First-principles data

gas-phase reaction Ti(NCO)(OMe)3 → Ti(OMe)3 + NCO by ωB97M-V//PBE0-D3(BJ) (remark: not checked against measurements) => bond dissociation enthalpy, ΔH_298 409.2 kJ/mol, ΔG (298 K, 1 bar) 349 kJ/mol, ΔG (500 K, 1 bar) 306 kJ/mol, ΔG (700 K, 1 bar) 264 kJ/mol
gas-phase reaction W(NEtMe)5 → W(NEtMe)4 + NEtMe by ωB97M(2)//PBE0-D3(BJ) (remark: not checked against measurements) => bond dissociation enthalpy, ΔH_298 194.1 kJ/mol
the gas-phase reaction RhCp(C2Me2)(CO) → RhCp(C2Me2) + CO, C2Me2: 2-butyne by r²SCAN-D4//PBE0-D3(BJ) (remark: not checked against measurements) => bond dissociation enthalpy, ΔH_298 149.0 kJ/mol
gas-phase reaction La(EtCp)3 → La(EtCp)2 + EtCp by ωB97M(2)//PBE0-D3(BJ) (remark: not checked against measurements) => bond dissociation enthalpy, ΔH_298 430.8 kJ/mol
gas-phase reaction AlCl2(NHtBu) → AlCl2 + NHtBu by CCSD(T)//PBE0-D3(BJ) (remark: not checked against measurements) => bond dissociation enthalpy, ΔH_298 421.3 kJ/mol
gas-phase reaction As(NMe2)3 → As(NMe2)2 + NMe2 by ωB97M-V//PBE0-D3(BJ) (remark: not checked against measurements) => bond dissociation enthalpy, ΔH_298 239.6 kJ/mol, ΔG (298 K, 1 bar) 177 kJ/mol, ΔG (500 K, 1 bar) 135 kJ/mol, ΔG (700 K, 1 bar) 94 kJ/mol
gas-phase reaction GaH2Cl → GaHCl + H by PBE0-D3(BJ) (remark: not checked against measurements) => bond dissociation enthalpy, ΔH_298 313.9 kJ/mol, reaction entropy change at 298 K, 1 bar 121 J/(mol K)
gas-phase reaction SiF2 → SiF + F by PBE0-D3(BJ) => bond dissociation enthalpy, ΔH_298 621.4 kJ/mol, reaction entropy change at 298 K, 1 bar 128 J/(mol K)
the gas-phase reaction In(iPr-amd) → In + iPr-amd, iPr-amd: N,N'-diisopropylacetamidinato by CCSD(T)//PBE0-D3(BJ) (remark: not checked against measurements; spin-orbit coupling is treated only roughly) => bond dissociation enthalpy, ΔH_298 321.3 kJ/mol
gas-phase reaction Mg(OtBu)2 → Mg(OtBu) + OtBu by CCSD(T)//PBE0-D3(BJ) (remark: not checked against measurements) => bond dissociation enthalpy, ΔH_298 409.6 kJ/mol
the gas-phase reaction RhCp(C2Me2)(CO) → RhCp(CO) + butyne, C2Me2: 2-butyne, butyne: 2-butyne by CCSD(T)//PBE0-D3(BJ) (remark: not checked against measurements; a ground state's spin is unsure) => bond dissociation enthalpy, ΔH_298 191.2 kJ/mol
gas-phase reaction MgI → Mg + I by ωB97M(2)//PBE0-D3(BJ) (remark: not checked against measurements) => bond dissociation enthalpy, ΔH_298 184.8 kJ/mol
gas-phase reaction TeH(OSiMe3) → TeH + OSiMe3 by ωB97M-V//PBE0-D3(BJ) (remark: not checked against measurements; spin-orbit coupling is treated only roughly) => bond dissociation enthalpy, ΔH_298 254.2 kJ/mol, ΔG (298 K, 1 bar) 211 kJ/mol, ΔG (500 K, 1 bar) 180 kJ/mol, ΔG (700 K, 1 bar) 149 kJ/mol
gas-phase reaction SnCl2(CO) → SnCl2 + CO by r²SCAN-D4//PBE0-D3(BJ) (remark: not checked against measurements; a ligand is only loosely held) => bond dissociation enthalpy, ΔH_298 18.4 kJ/mol
gas-phase reaction P(OH) → P + OH by ωB97M-V//PBE0-D3(BJ) (remark: not checked against measurements) => bond dissociation enthalpy, ΔH_298 373.8 kJ/mol, ΔG (298 K, 1 bar) 343 kJ/mol, ΔG (500 K, 1 bar) 321 kJ/mol, ΔG (700 K, 1 bar) 299 kJ/mol
gas-phase reaction WF6(PMe3) → WF6 + PMe3 by ωB97M-V//PBE0-D3(BJ) (remark: this method missed its lab check) => bond dissociation enthalpy, ΔH_298 60.7 kJ/mol, ΔG (298 K, 1 bar) 16 kJ/mol, ΔG (500 K, 1 bar) -16 kJ/mol, ΔG (700 K, 1 bar) -47 kJ/mol